Simulation summary

hexagonal Ni₂BiTe (P6̄m2) by r²SCAN with spin-orbit coupling => average spin splitting at the Fermi level (r2SCAN) 76 meV
TlNb12Te16 (Cm) by r²SCAN with spin-orbit coupling => average spin splitting at the Fermi level (r2SCAN) 6 meV
orthorhombic Y₄NiAu₃ (Pmm2) by r²SCAN with spin-orbit coupling => average spin splitting at the Fermi level (r2SCAN) 71 meV
tetragonal MgHf₄N₅ (I4/m) by symmetry alone (an inversion centre) => average spin splitting at the Fermi level (r2SCAN) 0.000 meV